{"formula": "Mo adatom at a close-packed V(110) step", "xc": "transition-state theory on RPBE with PBEsol's prefactor", "remark": "the same calculation in r2SCAN+rVV10 missed its lab check on barriers; the adatom is metastable, as it's lower once it enters or rearranges the surface; the prefactor is assumed, and may be tenfold off", "rate per path of descending the step by exchange (25 °C) [s⁻¹]": 4.9e+10}